## CoPt$_3$O$_8$ in R$\bar{3}$m
r2SCAN+rVV10 and HSE06 results
static dielectric constant ε$_0$: 10.3